Computed values

## MgNi<sub>2</sub>Sn (Fm-3m), structure optimized with r2SCAN
r2SCAN meta-GGA results
ballistic conductance per unit area across the (001) plane: 0.903 ×10¹⁵ S/m²
ballistic conductance per unit area across the (110) plane: 0.912 ×10¹⁵ S/m²
ballistic conductance per unit area across the (111) plane: 0.933 ×10¹⁵ S/m²

## tetragonal PdBi<sub>2</sub>, structure optimized with r2SCAN
HSE06 hybrid DFT results
remark: without dispersion, so weakly bound layers or chains may lie too far apart; the lattice has imaginary phonons at 295 K in one or more functionals
ballistic conductance per unit area across the (001) plane: 0.532 ×10¹⁵ S/m²
ballistic conductance per unit area across the (100) plane: 0.604 ×10¹⁵ S/m²
ballistic conductance per unit area across the (110) plane: 0.648 ×10¹⁵ S/m²
ballistic conductance per unit area across the (101) plane: 0.610 ×10¹⁵ S/m²
ballistic conductance per unit area across the (111) plane: 0.647 ×10¹⁵ S/m²

## Pd<sub>5</sub>In<sub>3</sub> (Pbam), DFT-r2SCAN optimised structure, c<sub>0</sub> < a<sub>0</sub> < b<sub>0</sub>
LAK results
ballistic conductance per unit area across the (001) plane: 0.512 ×10¹⁵ S/m²
ballistic conductance per unit area across the (100) plane: 0.477 ×10¹⁵ S/m²
ballistic conductance per unit area across the (010) plane: 0.484 ×10¹⁵ S/m²
ballistic conductance per unit area across the (110) plane: 0.461 ×10¹⁵ S/m²
ballistic conductance per unit area across the (101) plane: 0.498 ×10¹⁵ S/m²
ballistic conductance per unit area across the (011) plane: 0.515 ×10¹⁵ S/m²

## Re3B (Cmcm)
r2SCAN with spin–orbit coupling results
remark: not checked against measurements; the lattice has imaginary phonons at 295 K in one or more functionals
ballistic conductance per unit area across the (111) plane: 0.846 ×10¹⁵ S/m²
mean ballistic G/A, averaged over all planes: 0.727 ×10¹⁵ S/m²

## Os<sub>2</sub>Al<sub>3</sub> (I4/mmm)
TASK results
remark: not checked against measurements
ballistic conductance per unit area across the (001) plane: 0.219 ×10¹⁵ S/m²
ballistic conductance per unit area across the (100) plane: 0.530 ×10¹⁵ S/m²
ballistic conductance per unit area across the (110) plane: 0.554 ×10¹⁵ S/m²
ballistic conductance per unit area across the (101) plane: 0.521 ×10¹⁵ S/m²
ballistic conductance per unit area across the (111) plane: 0.550 ×10¹⁵ S/m²
mean ballistic G/A, averaged over all planes: 0.462 ×10¹⁵ S/m²

## Nb3Be2 (P4/mbm)
TASK results
remark: not checked against measurements
ballistic conductance per unit area across the (001) plane: 0.892 ×10¹⁵ S/m²
ballistic conductance per unit area across the (100) plane: 0.742 ×10¹⁵ S/m²
ballistic conductance per unit area across the (110) plane: 0.686 ×10¹⁵ S/m²
ballistic conductance per unit area across the (101) plane: 0.877 ×10¹⁵ S/m²
ballistic conductance per unit area across the (111) plane: 0.855 ×10¹⁵ S/m²
mean ballistic G/A, averaged over all planes: 0.794 ×10¹⁵ S/m²

## CsCl-type SrCd, structure optimized with r2SCAN
r2SCAN with spin–orbit coupling results
ballistic conductance per unit area across the (001) plane: 0.476 ×10¹⁵ S/m²
ballistic conductance per unit area across the (110) plane: 0.538 ×10¹⁵ S/m²
ballistic conductance per unit area across the (111) plane: 0.575 ×10¹⁵ S/m²

## rock-salt ScSb (Fm-3m), structure optimized with r2SCAN
LAK results
remark: without dispersion, so weakly bound layers or chains may lie too far apart
ballistic conductance per unit area across the (001) plane: 0.154 ×10¹⁵ S/m²
ballistic conductance per unit area across the (110) plane: 0.158 ×10¹⁵ S/m²
ballistic conductance per unit area across the (111) plane: 0.161 ×10¹⁵ S/m²

## NbNiAs (Pnma), r2SCAN structure, axes b < a < c
DFT (PBEsol) results
ballistic conductance per unit area across the (111) plane: 0.159 ×10¹⁵ S/m²

## LaPd<sub>2</sub>Al<sub>3</sub> (P6/mmm), structure optimized with r2SCAN
r2SCAN meta-GGA results
ballistic conductance per unit area across the (0001) plane: 0.462 ×10¹⁵ S/m²
ballistic conductance per unit area across the (10-10) plane: 0.650 ×10¹⁵ S/m²
ballistic conductance per unit area across the (11-20) plane: 0.663 ×10¹⁵ S/m²
ballistic conductance per unit area across the (10-11) plane: 0.622 ×10¹⁵ S/m²

## LaNi<sub>5</sub>P<sub>3</sub> (Cmcm), r²SCAN geometry, a < c < b setting
r2SCAN meta-GGA results
ballistic conductance per unit area across the (111) plane: 0.462 ×10¹⁵ S/m²

## LaPd (Cmcm), r2SCAN structure, axes a < c < b
r2SCAN meta-GGA results
ballistic conductance per unit area across the (111) plane: 0.658 ×10¹⁵ S/m²